Al2SrTe4 (P4/nbm, tetragonal) by GGA-PBEsol (remark: doubtful) => mean clamped-ion dielectric constant 7.968, mean long-wavelength refractive index 2.823
CsRbMgFeH6 (P3m1) by SG4 => mean clamped-ion dielectric constant 3.723, mean long-wavelength refractive index 1.929
ZrSrAs2O8 (C2/m, monoclinic) by GGA-PBEsol => mean clamped-ion dielectric constant 3.367, mean long-wavelength refractive index 1.835
Sr4SbAsBr2 (I-4m2, tetragonal) by SOGGA (remark: doubtful) => mean clamped-ion dielectric constant 7.254, mean long-wavelength refractive index 2.693